Calculated properties

| Compound | Space group | Case | Theory | Result |
|---|---|---|---|---|
| (11-20)-oriented Zn4SSe2Te surface | P3m1 | thickness t = 8.2 Å | PBE | mean distance to the nearest neighbour 2.409 Å; distance between the film's outermost nuclei 7.118 Å; shortest distance between two atoms 2.266 Å |
| (110)-oriented InGa2P3 surface | Cmc21 | thickness t = 7.8 Å | PBE | mean distance to the nearest neighbour 2.366 Å; distance between the film's outermost nuclei 7.294 Å; shortest distance between two atoms 2.290 Å |
| BaTe | - | (110) thin film, thickness ~10 Å, Pb replacing the outermost Ba atoms | PBEsol | mean distance to the nearest neighbour 3.196 Å; height between the outermost atoms 7.211 Å; distance from a replaced site to the nearest atom of the rest of the film 3.111 Å |
| (11-20)-oriented IrCuAl3 surface | P3m1 | thickness t = 4.2 Å | PBE | mean distance to the nearest neighbour 2.493 Å; distance between the film's outermost nuclei 2.220 Å; shortest distance between two atoms 2.469 Å |
| (11-20)-oriented Al4P2AsSb surface | R3m | thickness t = 6.1 Å | PBE | mean distance to the nearest neighbour 2.426 Å; distance between the film's outermost nuclei 5.053 Å; shortest distance between two atoms 2.332 Å |
| Fe | - | (001) thin film, thickness ~9 Å, Cu replacing the outermost Fe atoms | PBE | mean distance to the nearest neighbour 2.460 Å; height between the outermost atoms 7.686 Å; distance from a replaced site to the nearest atom of the rest of the film 2.563 Å |
| (010)-oriented CoPtGeSi surface | Pmc21 | thickness t = 18.1 Å | r2SCAN | mean distance to the nearest neighbour 2.303 Å; distance between the film's outermost nuclei 16.66 Å; shortest distance between two atoms 2.252 Å |
| L11 NiCu | R-3m | (11-20) surface, 4.9 Å film | PBEsol | mean distance to the nearest neighbour 2.393 Å; distance between the film's outermost nuclei 3.651 Å; shortest distance between two atoms 2.371 Å |
| (100)-oriented t-ZrO2 surface | - | thickness t = 3.6 Å | PBEsol | mean distance to the nearest neighbour 1.974 Å; distance between the film's outermost nuclei 1.879 Å; shortest distance between two atoms 1.974 Å |
| (100)-oriented Co3Pd surface | Imm2 | thickness t = 3.9 Å | PBEsol | mean distance to the nearest neighbour 2.350 Å; distance between the film's outermost nuclei 2.844 Å; shortest distance between two atoms 2.225 Å |
| TaNbAsP | Imm2 | (010) surface, 10.2 Å film | PBEsol | mean distance to the nearest neighbour 2.512 Å; distance between the film's outermost nuclei 8.825 Å; shortest distance between two atoms 2.460 Å |
| zinc-blende AlP | F-43m | (110) surface, 11.6 Å film | r2SCAN | mean distance to the nearest neighbour 2.338 Å; distance between the film's outermost nuclei 10.02 Å; shortest distance between two atoms 2.310 Å |